Calculated properties

Formula & Symmetry & Case & Theory & Remark & Result \\
\hline
orthorhombic TiRuGe & Ima2, orthorhombic & after r2SCAN structural relaxation, unit cell with c < a < b & HSE06 hybrid DFT & - & ballistic conductance per area (across the (111) plane) 0.168 ×10¹⁵ S/m² \\
Bi3Se4 & R-3m & r2SCAN structure & r²SCAN + SOC & without dispersion, so weakly bound layers or chains may lie too far apart & ballistic conductance per area (across the (0001) plane) 0.115 ×10¹⁵ S/m²; ballistic conductance per area (across the (10-10) plane) 0.221 ×10¹⁵ S/m²; ballistic conductance per area (across the (11-20) plane) 0.225 ×10¹⁵ S/m²; ballistic conductance per area (across the (10-11) plane) 0.220 ×10¹⁵ S/m² \\
Chevrel LiMo$_6$Se$_8$ & - & r²SCAN geometry & r2SCAN meta-GGA & - & ballistic conductance per area (across the (0001) plane) 0.170 ×10¹⁵ S/m²; ballistic conductance per area (across the (10-10) plane) 0.178 ×10¹⁵ S/m²; ballistic conductance per area (across the (11-20) plane) 0.172 ×10¹⁵ S/m²; ballistic conductance per area (across the (10-11) plane) 0.168 ×10¹⁵ S/m² \\
tetragonal KIn$_4$ & I4/mmm, tetragonal & r²SCAN geometry & HSE06 hybrid DFT & - & ballistic conductance per area (across the (001) plane) 0.163 ×10¹⁵ S/m²; ballistic conductance per area (across the (100) plane) 0.393 ×10¹⁵ S/m²; ballistic conductance per area (across the (110) plane) 0.376 ×10¹⁵ S/m²; ballistic conductance per area (across the (101) plane) 0.372 ×10¹⁵ S/m²; ballistic conductance per area (across the (111) plane) 0.365 ×10¹⁵ S/m² \\
Hf3Al3C5 & P63/mmc & r2SCAN structure & LAK & - & ballistic conductance per area (across the (0001) plane) 0.0322 ×10¹⁵ S/m²; ballistic conductance per area (across the (10-10) plane) 0.287 ×10¹⁵ S/m²; ballistic conductance per area (across the (11-20) plane) 0.286 ×10¹⁵ S/m²; ballistic conductance per area (across the (10-11) plane) 0.285 ×10¹⁵ S/m² \\
tetragonal Nb$_4$CuSi & P4/mcc, tetragonal & r²SCAN geometry & r²SCAN + SOC & - & ballistic conductance per area (across the (001) plane) 0.663 ×10¹⁵ S/m²; ballistic conductance per area (across the (100) plane) 0.402 ×10¹⁵ S/m²; ballistic conductance per area (across the (110) plane) 0.417 ×10¹⁵ S/m²; ballistic conductance per area (across the (101) plane) 0.604 ×10¹⁵ S/m²; ballistic conductance per area (across the (111) plane) 0.572 ×10¹⁵ S/m² \\
rocksalt SnP & Fm$\bar{3}$m, cubic & r²SCAN geometry & LAK & - & ballistic conductance per area (across the (001) plane) 0.710 ×10¹⁵ S/m²; ballistic conductance per area (across the (110) plane) 0.812 ×10¹⁵ S/m²; ballistic conductance per area (across the (111) plane) 0.855 ×10¹⁵ S/m² \\
hexagonal HfRuP & - & - & DFT (PBEsol) & not checked against measurements; the lattice has imaginary phonons at 295 K in one or more functionals & ballistic conductance per area (across the (0001) plane) 0.755 ×10¹⁵ S/m²; ballistic conductance per area (across the (10-10) plane) 0.282 ×10¹⁵ S/m²; ballistic conductance per area (across the (11-20) plane) 0.281 ×10¹⁵ S/m²; ballistic conductance per area (across the (10-11) plane) 0.654 ×10¹⁵ S/m²; ballistic conductance per area (mean over all planes) 0.483 ×10¹⁵ S/m² \\
Nb5Ge3 & I4/mcm & r2SCAN structure & r²SCAN + SOC & - & ballistic conductance per area (across the (001) plane) 0.266 ×10¹⁵ S/m²; ballistic conductance per area (across the (100) plane) 0.318 ×10¹⁵ S/m²; ballistic conductance per area (across the (110) plane) 0.325 ×10¹⁵ S/m²; ballistic conductance per area (across the (101) plane) 0.293 ×10¹⁵ S/m²; ballistic conductance per area (across the (111) plane) 0.303 ×10¹⁵ S/m² \\
LiPdH & P4/mmm & r2SCAN structure & HSE06 hybrid DFT & - & ballistic conductance per area (across the (001) plane) 0.448 ×10¹⁵ S/m²; ballistic conductance per area (across the (100) plane) 0.521 ×10¹⁵ S/m²; ballistic conductance per area (across the (110) plane) 0.433 ×10¹⁵ S/m²; ballistic conductance per area (across the (101) plane) 0.511 ×10¹⁵ S/m²; ballistic conductance per area (across the (111) plane) 0.464 ×10¹⁵ S/m² \\
ZrAl3-type MgPd$_3$ & - & r²SCAN geometry & HSE06 hybrid DFT & - & ballistic conductance per area (across the (001) plane) 0.386 ×10¹⁵ S/m²; ballistic conductance per area (across the (100) plane) 0.584 ×10¹⁵ S/m²; ballistic conductance per area (across the (110) plane) 0.589 ×10¹⁵ S/m²; ballistic conductance per area (across the (101) plane) 0.579 ×10¹⁵ S/m²; ballistic conductance per area (across the (111) plane) 0.584 ×10¹⁵ S/m² \\
orthorhombic PtSn$_4$ & Ccce, orthorhombic & after r2SCAN structural relaxation, unit cell with c < a < b & HSE06 hybrid DFT & - & ballistic conductance per area (across the (001) plane) 0.294 ×10¹⁵ S/m²; ballistic conductance per area (across the (100) plane) 0.272 ×10¹⁵ S/m²; ballistic conductance per area (across the (010) plane) 0.278 ×10¹⁵ S/m²; ballistic conductance per area (across the (110) plane) 0.280 ×10¹⁵ S/m²; ballistic conductance per area (across the (101) plane) 0.287 ×10¹⁵ S/m²; ballistic conductance per area (across the (011) plane) 0.306 ×10¹⁵ S/m² \\